B₂NP (space group I4̄2d, No. 122), (1 0 2) facet by r2SCAN meta-GGA => ionization potential 5.81 eV
AgZr₃ (space group Fm3̄m, No. 225) by r²SCAN+rVV10 => density 7.57 g/cm³, cohesive energy 5.13 eV/atom, states at Fermi level 0.907 per eV per atom
F₅Hg₂Po (space group P4₁2₁2, No. 92) by r²SCAN+rVV10 => density 8.07 g/cm³, energy above competing phases 104 meV/atom, cohesive energy 2.75 eV/atom, states at Fermi level 0.05 per eV per atom
CuScTe₄Tl₂Zn (space group R3m, No. 160), temperature: 600 by a constant relaxation time in r²SCAN with spin-orbit coupling => Seebeck coefficient without doping at 600 K 72 μV/K
scheelite-type O₄PbW by r2SCAN meta-GGA => net magnetic moment 0.00 μB per atom
Be5Te4S (space group I-4) by r2SCAN meta-GGA => volume 20.8 Å³ per atom
Ge₃N₄ (space group I4̄3d, No. 220) by r2SCAN meta-GGA => shear modulus 112 GPa, Young's modulus 284 GPa [measured: Ge3N4 (γ, spinel, Fd-3m): shear modulus 141 GPa (nanoindentation)]
Al₂MgSe₄ (space group R3̄m, No. 166) by HSE06, with r²SCAN's spin-orbit correction => calculated band gap in the photodiode 2.13 eV